DFT results

Rh-for-Ta substitution in amorphous Ta40W35Si25 (mean over sites) was studied in RPBE on r2SCAN geometries (remark: not checked against measurements; a learned potential made the glass; only 2 sites gave a value; sites were chosen for an easy hop of the host's atom), where its binding energy to a neighboring Ta vacancy (positive = attractive) equals 0.01 eV, its energy barrier for hopping into an adjacent Ta vacancy equals 0.80 eV and its ΔEa vs Ta self-diffusion, vacancy hop (barrier difference − binding) equals -0.04 eV.

Within RPBE on r2SCAN geometries, Rh-for-Ta substitution in amorphous Ir45Ta55 (mean over sites) (remark: not checked against measurements; a learned potential made the glass; only 2 sites gave a value; sites were chosen for an easy hop of the host's atom) is found to have a binding energy to a neighboring Ta vacancy (positive = attractive) of -0.66 eV and an energy barrier for hopping into an adjacent Ta vacancy of 0.47 eV.

La-for-Ta substitution in amorphous Ta4N5 (mean over sites) was studied in r2SCAN (remark: not checked against measurements; a learned potential made the glass; some hops differ from the host atom's; only 2 sites gave a value; sites were chosen for an easy hop of the host's atom), where its binding energy to a neighboring Ta vacancy (positive = attractive) equals 0.44 eV and its ΔEa vs Ta self-diffusion, vacancy hop (barrier difference − binding) equals -0.05 eV.

Ru on Ta's site in amorphous Ru50Ta50 (mean over sites) was studied in PBEsol on r2SCAN geometries (remark: not checked against measurements; a learned potential made the glass; only 1 site gave a value; sites were chosen for an easy hop of the host's atom), where its binding energy to a neighboring Ta vacancy (positive = attractive) equals -0.06 eV.

Ru on Ta's site in amorphous Ir45Ta55 (mean over sites) was studied in r2SCAN (remark: not checked against measurements; a learned potential made the glass; only 2 sites gave a value; sites were chosen for an easy hop of the host's atom), where its binding energy to a neighboring Ta vacancy (positive = attractive) equals -0.85 eV and its energy barrier for hopping into an adjacent Ta vacancy equals 0.75 eV.

Au on Ta's site in amorphous Ta4N5 (mean over sites) was studied in RPBE on r2SCAN geometries (remark: not checked against measurements; a learned potential made the glass; some hops differ from the host atom's; only 2 sites gave a value; sites were chosen for an easy hop of the host's atom), where its binding energy to a neighboring Ta vacancy (positive = attractive) equals -0.71 eV.

Ag on Ta's site in amorphous Ta4N5 (mean over sites) was studied in r2SCAN (remark: not checked against measurements; a learned potential made the glass; some hops differ from the host atom's; sites were chosen for an easy hop of the host's atom), where its binding energy to a neighboring Ta vacancy (positive = attractive) equals -0.34 eV.

Ir-for-Ta substitution in amorphous TaN (mean over sites) was studied in r2SCAN (remark: not checked against measurements; a learned potential made the glass; some hops don't start from their lowest state; some hops differ from the host atom's; only 2 sites gave a value; sites were chosen for an easy hop of the host's atom), where its binding energy to a neighboring Ta vacancy (positive = attractive) equals -0.52 eV and its ΔEa vs Ta self-diffusion, vacancy hop (barrier difference − binding) equals -0.42 eV.

Ru on Ta's site in amorphous Ta50C25N25 (mean over sites) was studied in r2SCAN (remark: not checked against measurements; a learned potential made the glass; sites were chosen for an easy hop of the host's atom), where its binding energy to a neighboring Ta vacancy (positive = attractive) equals -0.65 eV.

Mo-for-Ta substitution in amorphous Ta50N32O18 (mean over sites) was studied in PBEsol on r2SCAN geometries (remark: not checked against measurements; a learned potential made the glass; some hops differ from the host atom's; sites were chosen for an easy hop of the host's atom), where its binding energy to a neighboring Ta vacancy (positive = attractive) equals -0.31 eV.

Within PBEsol on r2SCAN geometries, Pd on Ta's site in amorphous Ru50Ta50 (mean over sites) (remark: not checked against measurements; a learned potential made the glass; only 2 sites gave a value; sites were chosen for an easy hop of the host's atom) is found to have a binding energy to a neighboring Ta vacancy (positive = attractive) of -0.02 eV and an energy barrier for hopping into an adjacent Ta vacancy of 1.00 eV.

Within RPBE on r2SCAN geometries, Ga-for-Ta substitution in amorphous Ta4N5 (mean over sites) (remark: not checked against measurements; a learned potential made the glass; only 2 sites gave a value; sites were chosen for an easy hop of the host's atom) is found to have a binding energy to a neighboring Ta vacancy (positive = attractive) of 0.15 eV and an energy barrier for hopping into an adjacent Ta vacancy of 0.42 eV.